ωB97M-V/SMD//B3LYP-D4 run on fourth transition state in the aqueous cleavage of the Hf-N bond of Hf(NH2)3-NHHf(NH2)3 (a cluster model of a nitrogen-rich nitride of Hf) by HF2⁻, 3 further explicit waters, etchant at 1 mol/L, a path on which the metal first binds the new group; at this point: Hf-N breaks finished: Wiberg index of the scissile Hf–N bond to the leaving group = 0.08, IAO partial charge of the central Hf = 1.64 e, IAO-derived partial atomic charge on the N being displaced = -1.01 e
HSE06 run on m-hafnium oxide, C interstitial, charge -1, spin 1/2, about C1 symmetry, nucleus: Hf with 7 O at 2.05 to 2.24 Å, 4.79 Å from the atom with the most spin (remark: this charge is never the stable one) finished: local spin population from Voronoi analysis = 0.004 electrons, d-projected spin magnetization within the atom's PAW sphere = 0.003 electrons
r2SCAN-D4/SMD//B3LYP-D4 run on wet-chemical Si-Ge bond oxidation in SiGe (SiH2(GeH3)-GeH3 cluster) by aqueous H2O2 containing NH3, microsolvated by 3 additional waters, 1 M etchant with its components preassociated, oxidation via a stepwise route (remark: this method missed its lab check) finished: complexation free energy at 25 °C (reactant complex minus separated reactants) = 28.4 kJ/mol, G_rel of the 1st TS (forming Si–O bond, 25 °C, zero at separated reactants) = 55.4 kJ/mol, Gibbs free energy change for forming the intermediate adduct from the separated reactants at 25 °C = 42.6 kJ/mol, Gibbs energy of the second transition state relative to the separated reactants (Ge-O forms, Si-Ge breaks, O-O breaks and 2 H transfers, 25 °C) = 53.1 kJ/mol, ΔG of the product complex vs. separated reactants (25 °C) = -388.1 kJ/mol
r2SCAN+rVV10 run on a bilayer of α-In2Se3-type Ga2S3 (fourfold side up) on α-In2Se3-type Ga2S3 (fourfold side down) sliding from AbBcA BaCcB to AbBcA CbAaC stacking, sites lettered from the bottom, anions in capitals (remark: not checked against measurements; the shear stress is rough) finished: peak interlayer shear stress τ_max = 319 MPa
HSE06 run on IGZO in P2/m, no. 10, substitutional Pt impurity at the Ga site, Ga and Zn ordered in rows, charge +2, spin 1/2, about C1 symmetry, nucleus: Ga with 5 O at 1.85 to 2.17 Å, 3.42 Å from the atom with the most spin finished: ⁶⁹Ga quadrupole coupling constant = 22.4 MHz, electric field gradient asymmetry parameter = 0.89, local spin population from Voronoi analysis = 0.008 electrons, l = 0 projected spin population in the atom's PAW sphere = 0.001 electrons, PAW-sphere p spin population of the atom = 0.006 electrons, d-projected spin magnetization within the atom's PAW sphere = 0.005 electrons
ωB97X-D3(BJ) run on gas-phase MoOCl4 + CH3 → MoOCl3 + CH3Cl abstraction transition state, doublet reaction channel finished: breaking molybdenum–chlorine bond distance = 2.26 Å, MBO(Mo–Cl) for the breaking bond = 1.09, distance between the C and Cl atoms of the bond being made = 3.01 Å, Mayer bond index for the forming C-Cl bond = 0.05
scalar-relativistic PBE0 run on an isolated pair of neutral O and Ir atoms, lowest electronic state found, head-on collision, by centre-of-mass energy (remark: not checked against measurements; lacks spin-orbit coupling, which matters here) finished: minimum interatomic separation R_min in a collision at 1 eV = 1.332 Å, minimum interatomic separation R_min in a collision at 3 eV = 1.294 Å, minimum interatomic separation R_min in a collision at 10 eV = 1.205 Å, minimum interatomic separation R_min in a collision at 30 eV = 1.068 Å, minimum interatomic separation R_min in a collision at 100 eV = 0.870 Å
HSE06 + Boltzmann transport with a constant relaxation time run on MoGe2 in Pnma, r2SCAN structure, axes b < a < c (remark: the same calculation in r2SCAN missed its lab check on Hall coefficients for a constant mean free path; its Fermi surface is small, so slight doping could change this greatly; a component's sign depends on the scattering that is assumed) finished: ordinary Hall coefficient R0 at 295 K in a weak field parallel to a (negative for electron-like carriers) = -11.3 ×10⁻¹⁰ m³/C, initial slope dρ_H/dB of the ordinary Hall resistivity for B ∥ b at 295 K (negative if electron-like) = -126 ×10⁻¹⁰ m³/C, 295 K low-field ordinary Hall coefficient (B along c, electrons negative, holes positive) = -168 ×10⁻¹⁰ m³/C, orientationally averaged weak-field ordinary Hall coefficient at 295 K = -102 ×10⁻¹⁰ m³/C
ωB97M-V/SMD//B3LYP-D4 with 12 explicit outer waters run on the aqueous equilibrium [Ni(H2O)6]²⁺ + C7H4O3²⁻ ⇌ [Ni(C7H4O3)(H2O)4] + 2 H2O, ligand, in any protonation state: salicylate (remark: this method missed its lab check; the method's mean absolute error on like measurements is 1.8 log units) finished: log stability constant (log₁₀ K) at 25 °C = 10.5, standard free energy of reaction (ΔG°_r, 25 °C) = -60.0 kJ/mol
CCSD(T)//PBE0-D3(BJ) run on gas-phase reaction TaF5(AsH3) → TaF5 + AsH3 (remark: not checked against measurements) finished: reaction enthalpy for bond cleavage at 298 K = 43.8 kJ/mol
harmonic transition-state theory on optB88-vdW//rev-vdW-DF2 run on the reaction HCOOH* → COOH* + H* on Ni(111) (remark: the same calculation in rev-vdW-DF2 missed its lab check on barriers) finished: decadic logarithm of the forward rate coefficient in s⁻¹ at 200 °C = 7.2, decadic logarithm of the forward rate coefficient in s⁻¹ at 300 °C = 8.1, decadic logarithm of the forward rate coefficient in s⁻¹ at 400 °C = 8.8, log10 of the reverse rate constant in s⁻¹ at 300 °C, per site at unit coverages = 5.0, log10 of the probability of reaction per surface impingement from the gas at 300 °C = -2.3
r2SCAN ΔSCF on r2SCAN+rVV10 geometries run on α-cristobalite SiO2(101) surface with 4.9 single silanol groups per nm², O atom (in C4H10AlO4; bonded to 2 O) of the adsorbed product of the step O-AlMe(OiPr)* + O3 → O-Al(OiPr)(CH2-OOOH)* (earlier: AlMe2(OiPr) monomer binds at O-H and loses Me as CH4), 0.61 nm⁻² coverage (remark: not checked against measurements; the product may have lower forms; less sure, as electrons probably drifted into a level that the hole pulls down) finished: core-level O 1s binding-energy shift (relative to O bonded to 2 O in gaseous O3) = -6.18 eV, final-state (screening) part of the O 1s shift (relative to O bonded to 2 O in gaseous O3) = -2.12 eV